rev-vdW-DF2 predicts that subsurface fluorine occupying an interstitial position in Mo(100) (most favorable subsurface site in the top 2.15 Å for the most weakly adsorbed atom at a coverage of 10.1 F atoms per nm² (8 per supercell), the rest left on the surface) has a largest displacement of a host atom (in the cell, from all its F atoms together) of 1.36 Å and a strain energy of the host lattice (in the cell, from all its F atoms together) of 2.87 eV.